First-principles data

| compound | space group | case | theory | remark | top optical phonon [cm-1] |
|---|---|---|---|---|---|
| NiCu4 | I4/m, #87 | same cell size and shape as TiCu4 | hybrid DFT (HSE06) | without LO-TO splitting | 188 |
| GeP2 | Pa-3 | at 16 GPa | DFT (PBEsol) | without LO-TO splitting | 515 |